{"formula": "antipolar orthorhombic (Pbca) Hf0.5Zr0.5O2 with Se on 6.25% of the anion sites", "case": "stress-free, one quasi-random Hf16Zr16O60Se4 cell", "xc": "r²SCAN+rVV10", "remark": "the antipolar phase is strongly distorted", "ECN of Hf": 6.4, "average bond distance of Hf to its bonded neighbors [Å]": 2.143, "ECN of Zr": 6.1, "average bond distance of Zr to its bonded neighbors [Å]": 2.152, "ECN of O": 3.3, "average bond distance of O to its bonded neighbors [Å]": 2.142}
{"formula": "zinc blende Al0.75Sc0.25N co-doped with 4.17% Mg and 4.17% Hf on the cation sites", "case": "stress-free, one quasi-random Al32Sc12Hf2Mg2N48 cell", "xc": "r²SCAN+rVV10", "ECN of Hf": 4.0, "average bond distance of Hf to its bonded neighbors [Å]": 2.043, "ECN of N": 3.8, "average bond distance of N to its bonded neighbors [Å]": 1.947}
{"formula": "antipolar orthorhombic (Pbca) Hf0.5Zr0.5O2", "case": "clamped to the polar phase's (011) plane at -1% biaxial strain, in its own lowest orientation, one quasi-random Hf16Zr16O64 cell", "xc": "r²SCAN+rVV10", "ECN of Hf": 6.9, "average bond distance of Hf to its bonded neighbors [Å]": 2.130, "ECN of Zr": 6.8, "average bond distance of Zr to its bonded neighbors [Å]": 2.142, "ECN of O": 3.5, "average bond distance of O to its bonded neighbors [Å]": 2.134}
{"formula": "antipolar orthorhombic (Pbca) HfO2 with uncompensated vacancies on 3.12% of the O sites", "case": "clamped to the polar phase's (111) plane at 0% biaxial strain, in its own lowest orientation, Hf32O62 cell", "xc": "r²SCAN+rVV10", "ECN of Hf": 6.6, "average bond distance of Hf to its bonded neighbors [Å]": 2.132, "ECN of O": 3.4, "average bond distance of O to its bonded neighbors [Å]": 2.130}